First-principles data

alpha-YC2, N_C center, 1/16 substitution by HSE -> density of states within about 0.4 eV of the Fermi energy 0.203 states/eV per atom
monoclinic V6Pd3Ni2Ag in C2/m by GGA-PBEsol -> density of states within about 0.4 eV of the Fermi energy 0.999 states/eV per atom, arithmetic mean of the Voigt and Reuss shear moduli 91.41 GPa, Hill Young's modulus EH 239.9 GPa, highest Gamma-point phonon wavenumber of the calculated cell 295.8 cm^-1, E_mix (ref. V2PdAg and V2PdNi, both P4/mmm) 13.65 meV/atom, Poisson's ratio (Voigt–Reuss–Hill average) 0.312